DFT results

We ran r2SCAN+rVV10 on the reaction SiH2Br2(g) → SiH2Br* + Br* (dissociative adsorption) at the two atoms of one dimer (bare Si and bare Si) on otherwise Cl-covered Si(001)-2×1 (2.36 nm² cell) (remark: its k-points omit Γ, so the gap may be too wide) and found that its highest occupied level of the slab (before the step, relative to vacuum) is -6.06 eV and its lowest unoccupied level of the slab (before the step, relative to vacuum) is -4.90 eV. We ran rev-vdW-DF2 on r2SCAN+rVV10 geometries on the reaction P=O + NH3 → P(NH2)-OH of one molecule with one P=O bond in PSG with a 1:8 P:Si atomic ratio (modeled as Si32P4O74) (one reacting P=O bond (1.45 Å, chosen for a low TS), attacked P center bonded to 4 O in all, the bond's O to 1 P) (remark: barely checked against measurements; the glass is a bond-switching model; probably about 0.2 eV too low, to judge by coupled cluster on molecules) and found that its transition-state energy (relative to the free gas and the empty glass) is 1.09 eV. We ran ωB97X-D3(BJ) on gaseous Mg(OH)(OMe)⁺ (doublet, cation of: hydroxo(methoxo)magnesium) and found that its shortest Mg-O distance (center to ligand) is 1.718 Å, its longest Mg-O distance (center to ligand) is 1.962 Å and its O-Mg-O angle is 178 degrees. When an ordered monolayer of the silanetriol C2H8O3Si (O-H* + R-Si(OH)3 → O-Si(OH)2R* + H2O, R = ethyl) on OH-terminated α-Al2O3(0001) with a bridging OH density of 15.3 nm⁻² (surface density 5.11 molecules per nm², 1 in each cell) is calculated with r2SCAN+rVV10 on rev-vdW-DF2 geometries (remark: not checked against measurements; the silanes aren't cross-linked), the reaction energy per molecule (from the uncoated surface and the gas, negative if favourable) is -0.15 eV.